DFT results

cubic GaAs, nearest-neighbor Si_Ga–Vac_As pair, charge 0, Cs symmetry, atom: the defect's Si, with 3 As as neighbours by r2SCAN meta-GGA → on-site IFC along the stiffest principal axis (rest of the lattice fixed) 8.08 eV/Å², middle eigenvalue of the on-site force-constant matrix with all other atoms held fixed 7.57 eV/Å², on-site force constant along the softest direction (all other atoms fixed) 6.23 eV/Å²
HfO2 (space group Pca21), C on O's site next to C on O's site, charge -1, at a 4-fold site of O, C1 symmetry, atom: the other of the defect's two C, with 1 C, 4 Hf and 1 O as neighbours by r2SCAN meta-GGA → on-site IFC along the stiffest principal axis (rest of the lattice fixed) 29.5 eV/Å², middle eigenvalue of the on-site force-constant matrix with all other atoms held fixed 21.7 eV/Å², on-site force constant along the softest direction (all other atoms fixed) 9.73 eV/Å²
zinc-blende GaP (space group F-43m), nearest-neighbor S_P–H_i pair, charge 0, C3v symmetry, atom: the defect's H, with 1 Ga as neighbours by r2SCAN meta-GGA → on-site IFC along the stiffest principal axis (rest of the lattice fixed) 10.5 eV/Å², middle eigenvalue of the on-site force-constant matrix with all other atoms held fixed 2.45 eV/Å², on-site force constant along the softest direction (all other atoms fixed) 2.44 eV/Å², ΔZPE (H − D, harmonic approximation) 60 meV
4H-SiC, nearest-neighbor B_C–P_Si pair, 4H polytype, charge 0, C3v symmetry, atom: the defect's P, with 3 C and 1 B as neighbours by r2SCAN meta-GGA → on-site IFC along the stiffest principal axis (rest of the lattice fixed) 31.8 eV/Å², middle eigenvalue of the on-site force-constant matrix with all other atoms held fixed 27.9 eV/Å², on-site force constant along the softest direction (all other atoms fixed) 27.6 eV/Å²